DFT results

PBE+D3(BJ) gives ordered ZrSe1.5S0.5 (Cm) ((100) plane strained biaxially by +1%) a strain-induced change in total energy of 1.719 meV per atom and an average of the two in-plane principal stresses (tension taken as positive) of 1.340 GPa. PET-MAD-S 1.6 (machine-learned potential) predicts that Ta3NbC4 (I4/mmm) (-2.25% uniaxial strain along [100]) has a strain-induced change in total energy of 11.55 meV per atom and a uniaxial stress (tension positive) of -15.26 GPa. PBE gives a sheet of Bi2Se2Te (+1% biaxial strain in its plane) a strain-induced change in total energy of 1.192 meV per atom and an average in-plane stress σ2D (+ tensile, − compressive) of 0.718 N/m. r2SCAN predicts that hcp Al (P6_3/mmc) (under +4.5% shear between [1-100] and [11-20]) (remark: doubtful) has a strain-induced change in total energy of 4.047 meV per atom. PET-OMAD-S+D3(BJ) (machine-learned potential) predicts that ordered Ga0.2Al0.8P (Cm) ((001) plane strained biaxially by -2%) has a strain-induced change in total energy of 7.231 meV per atom and an average of the two in-plane principal stresses (tension taken as positive) of -2.953 GPa. MACE-MPA-0 (machine-learned potential) predicts that Hf2SnBaO6 (Pmm2) ((001) plane strained biaxially by -0.8%) has a strain-induced change in total energy of 1.617 meV per atom and an average of the two in-plane principal stresses (tension taken as positive) of -2.186 GPa. rigid-ion Morse (force field) predicts that ordered Mg0.25Zn0.75O (I-42m) ((100) plane strained biaxially by +3%) has a strain-induced change in total energy of 3.963 meV per atom and an average of the two in-plane principal stresses (tension taken as positive) of 1.620 GPa. PET-OMat-S (machine-learned potential) predicts that SnNiCuAg (Pmm2) (-1.5% uniaxial strain parallel to [001]) has a strain-induced change in total energy of 0.841 meV per atom and a uniaxial stress (tension positive) of -1.192 GPa. rev-vdW-DF2 gives GeSb2S4 (R3m) (-1.6% biaxial strain in the (0001) plane) a strain-induced change in total energy of 3.860 meV per atom and an average of the two in-plane principal stresses (tension taken as positive) of -1.642 GPa. PET-OMat-S (machine-learned potential) gives InSc2Y3N6 (Cm) ((010) plane strained biaxially by -1.5%) a strain-induced change in total energy of 6.957 meV per atom and an average of the two in-plane principal stresses (tension taken as positive) of -5.597 GPa. PET-OMat-S (machine-learned potential) predicts that Ge3Sn2SiN8 (Pm) (+1% uniaxial strain along [100]) has a strain-induced change in total energy of 0.622 meV per atom and a uniaxial stress (tension positive) of 1.494 GPa. MACE-MPA-0+D3(BJ) (machine-learned potential) gives NaCl-type LiH ((111) plane strained biaxially by -2%) a strain-induced change in total energy of 3.144 meV per atom and an average of the two in-plane principal stresses (tension taken as positive) of -3.535 GPa. PET-OMat-S (machine-learned potential) predicts that ordered Sn0.5Ge0.5 (I2_12_12_1) ((001) plane strained biaxially by -0.8%) has a strain-induced change in total energy of 0.894 meV per atom and an average of the two in-plane principal stresses (tension taken as positive) of -0.603 GPa. PBE predicts that VWS2Te2 (P3m1) ((0001) plane strained biaxially by +3%) (remark: doubtful: it includes the strain energy of another functional's geometry) has a strain-induced change in total energy of -8.959 meV per atom. GFN1-xTB (tight binding) gives In2GaAlN4 (P3m1) (+1% biaxial strain in the (11-20) plane) a strain-induced change in total energy of 1.385 meV per atom and an average of the two in-plane principal stresses (tension taken as positive) of 1.476 GPa. PBE+D3(BJ) predicts that Ti2SiTe6 (C2/m) ((001) plane strained biaxially by +2%, remaining dimensions unchanged) (remark: doubtful) has a strain-induced change in total energy of 7.078 meV per atom.